Simulation summary

| Compound | Space group | Theory | Electronic density of states near the Fermi level (within about 0.2 eV) [states/eV per atom] |
|---|---|---|---|
| orthorhombic AgPtLa₂Mg₄ | #38 | WC | 0.589 |